Computed values

1. gas-phase reaction Pt(MeCp)(CH3)3 → Pt(CH3)2 + cyclo[C(CH3)CH(CH3)CHCHCH]: PBE0-D3(BJ) (remark: the same calculation in ωB97M-V missed its lab check on main-group barriers) activation enthalpy at 298 K (one step) 191.0 kJ/mol, activation entropy at 298 K and 1 bar (one step) -6 J/(mol K)
2. gas-phase reaction Al(dmap)(CH3)2 → Al(CH3N(CH2)CH2CH(CH3)O)(CH3) + CH4, dmap: 1-dimethylamino-2-propoxide: CCSD(T)//PBE0-D3(BJ) (remark: the same calculation in ωB97M-V missed its lab check on main-group barriers) activation enthalpy at 298 K (one step) 249.4 kJ/mol
3. the gas-phase reaction TiCp2Cl2 + SiH4 → TiCp2HCl + SiH3Cl: ωB97M(2)//PBE0-D3(BJ) (remark: not checked against measurements) activation enthalpy at 298 K (one step, from separated reactants) 121.8 kJ/mol
4. gas-phase reaction HfCp2Cl2 + HOSiH2OSiH2OH → Hf(OSiH2OSiH2OH)CpCl2 + CpH, second reactant: a molecular model of a pair of neighbouring silanols; surface modeled: silica: PW6B95-D3(BJ)//ωB97X-D3(BJ) (remark: not checked against measurements; a proton relay through the neighboring OH wasn't searched, and can be far lower) activation enthalpy at 298 K (from separated reactants, singlet path) 42.0 kJ/mol
5. gas-phase reaction Co(EtCp)2 → Co(EtCp)(CH3) + cyclo[C(CH2)CHCHCHCH]: optB88-vdW//PBE0-D3(BJ) (remark: the same calculation in ωB97M-V missed its lab check on main-group barriers; the saddle lies below the separated products; a ground state's spin is unsure; a bond opens before this saddle, over an unknown barrier; the products need a change of spin) activation enthalpy at 298 K (one step) 227.6 kJ/mol
6. the gas-phase reaction CH3CH2SH + Si(OCH3)(OSiH3)3 → CH3OH + Si(OSiH3)3(SCH2CH3), second reactant: a molecular model of a methoxy group; surface modeled: silica: PW6B95-D3(BJ)//ωB97X-D3(BJ) (remark: not checked against measurements) activation enthalpy at 298 K (from separated reactants, singlet path) 114.1 kJ/mol
7. gas-phase reaction TeH(OtBu) → Te + tBuOH: PBE0-D3(BJ) (remark: not checked against measurements; the products need a change of spin) activation enthalpy at 298 K (one step) 153.8 kJ/mol, activation entropy at 298 K and 1 bar (one step) -4 J/(mol K)
8. gas-phase reaction Ru(hfac)3 + H2O → Ru(OH)(hfac)2 + Hhfac, hfac: hexafluoroacetylacetonato: ωB97M-V//PBE0-D3(BJ) (remark: not checked against measurements; the saddle lies below the separated products; a lower saddle may have been missed; the barrier from the reactants' complex may be much higher) activation enthalpy at 298 K (one step, from separated reactants) 98.5 kJ/mol, Gibbs energy of activation at 298 K and 1 bar (one step, from separated reactants) 140 kJ/mol, Gibbs energy of activation at 500 K and 1 bar (one step, from separated reactants) 170 kJ/mol, Gibbs energy of activation at 700 K and 1 bar (one step, from separated reactants) 200 kJ/mol
9. the gas-phase reaction SiH2Me2 + H2O → SiHMe2(OH) + H2: CCSD(T)//PBE0-D3(BJ) (remark: not checked against measurements; the barrier from the reactants' complex may be much higher) activation enthalpy at 298 K (one step, from separated reactants) 156.8 kJ/mol
10. protolytic elimination of H2 from SiH2Cl2 + HN(CH3)2 to form SiHCl2N(CH3)2 in the gas phase: PBE0-D3(BJ)//ωB97X-D3(BJ) (remark: the same calculation in ωB97M-V missed its lab check on activation energies) activation enthalpy at 298 K (from separated reactants, singlet path) 98.9 kJ/mol
11. reaction Al(CH3)2Cl(g) + SiH3N(CH3)2(g) → Al(N(CH3)2)(CH3)Cl(g) + SiH3CH3(g) (ligand exchange): PBE0-D3(BJ)//ωB97X-D3(BJ) (remark: not checked against measurements) activation enthalpy at 298 K (from separated reactants, singlet path) -5.2 kJ/mol
12. gas-phase reaction Al(N(CH3)2)2Cl → AlH(N(CH3)2)Cl + CH3NCH2: RPBE//PBE0-D3(BJ) (remark: the same calculation in ωB97M-V missed its lab check on main-group barriers) activation enthalpy at 298 K (one step) 154.8 kJ/mol
13. gas-phase reaction CrO2Et2 → CrO2HEt + C2H4: ωB97M-V (remark: not checked against measurements) activation enthalpy at 298 K (one step) 134.1 kJ/mol, Gibbs energy of activation at 298 K and 1 bar (one step) 135 kJ/mol, Gibbs energy of activation at 500 K and 1 bar (one step) 134 kJ/mol, Gibbs energy of activation at 700 K and 1 bar (one step) 134 kJ/mol, activation entropy at 298 K and 1 bar (one step) -2 J/(mol K)
14. the gas-phase abstraction Rh(cod)Cp + H → Rh(cyclo[CH2CH2CHCHCH2CHCHCH])Cp + H2, cod: 1,5-cyclooctadiene: PW6B95-D3(BJ)//ωB97X-D3(BJ) (remark: the same calculation in ωB97M-V missed its lab check on activation energies) activation enthalpy at 298 K (from separated reactants, doublet path) 3.0 kJ/mol
15. gas-phase reaction ZrCl3(NEt2) → ZrCl3(NHEt) + C2H4: ωB97M(2)//PBE0-D3(BJ) (remark: not checked against measurements) activation enthalpy at 298 K (one step) 305.4 kJ/mol
16. the gas-phase oxidative addition Ru(tmm)(CO)2 + CH3CH2I → Ru(C2H5)(tmm)I(CO)2, tmm: trimethylenemethane: ωB97M-V//ωB97X-D3(BJ) (remark: this method missed its lab check on activation energies; backside and radical paths weren't searched) activation enthalpy at 298 K (from separated reactants, singlet path) 60.0 kJ/mol
17. gas-phase reaction C6H5NH2 + cyclo[OSiH2OSiH2] → C6H5NHSiH2OSiH2OH, second reactant: a molecular model of a siloxane ring of two Si; surface modeled: silica: PW6B95-D3(BJ)//ωB97X-D3(BJ) (remark: not checked against measurements) activation enthalpy at 298 K (from separated reactants, singlet path) 45.8 kJ/mol
18. the gas-phase reaction PH3 + H2O → PH2(OH) + H2: ωB97M-V//PBE0-D3(BJ) (remark: not checked against measurements; the barrier from the reactants' complex may be much higher) activation enthalpy at 298 K (one step, from separated reactants) 271.4 kJ/mol, Gibbs energy of activation at 298 K and 1 bar (one step, from separated reactants) 311 kJ/mol, Gibbs energy of activation at 500 K and 1 bar (one step, from separated reactants) 339 kJ/mol, Gibbs energy of activation at 700 K and 1 bar (one step, from separated reactants) 366 kJ/mol
19. gas-phase reaction Al(CH3CH(CH3)O)(C2H5)2 → AlH(CH3CH(CH3)O)(C2H5) + C2H4: CCSD(T)//PBE0-D3(BJ) (remark: the same calculation in ωB97M-V missed its lab check on main-group barriers) activation enthalpy at 298 K (one step) 153.1 kJ/mol
20. addition channel of the gas-phase OsO4 + H2O reaction leading to OsO3(OH)2: ωB97M-V//ωB97X-D3(BJ) (remark: not checked against measurements) activation enthalpy at 298 K (from separated reactants, singlet path) 112.0 kJ/mol
21. gas-phase reaction Co(iPr-amd)2 + NH3 → Co(NH2)(iPr-amd) + HiPr-amd, iPr-amd: N,N'-diisopropylacetamidinato: ωB97M-V//PBE0-D3(BJ) (remark: not checked against measurements; the saddle lies below the separated products; the reactants first form a complex; the barrier from the reactants' complex may be much higher) activation enthalpy at 298 K (one step, from separated reactants) -10.0 kJ/mol, Gibbs energy of activation at 298 K and 1 bar (one step, from separated reactants) 42 kJ/mol, Gibbs energy of activation at 500 K and 1 bar (one step, from separated reactants) 76 kJ/mol, Gibbs energy of activation at 700 K and 1 bar (one step, from separated reactants) 110 kJ/mol
22. gas-phase silylation Ru(C2H5)Cp(CO)2 + Si2H6 → Ru(SiH3)Cp(CO)2 + SiH3CH2CH3: PW6B95-D3(BJ)//ωB97X-D3(BJ) (remark: not checked against measurements; part of the path wasn't followed, so the barrier may be higher) activation enthalpy at 298 K (from separated reactants, singlet path) 170.1 kJ/mol
23. the gas-phase reaction MoO2Br2 + Si(NH2)4 → MoO(OSi(NH2)3)(NH2)Br2, second reactant: a molecular model of an amino group; surface modeled: silicon nitride: r2SCAN-D4//ωB97X-D3(BJ) (ωB97X-V for some structures) (remark: not checked against measurements; another of the model's groups binds in the highest saddle, which may lie too low) activation enthalpy at 298 K (from separated reactants, singlet path) -15.4 kJ/mol
24. the gas-phase reaction TaCl4(OMe) → TaHCl4 + HCHO: PBE0-D3(BJ) (remark: not checked against measurements; the saddle lies below the separated products) activation enthalpy at 298 K (one step) 224.9 kJ/mol, activation entropy at 298 K and 1 bar (one step) -6 J/(mol K)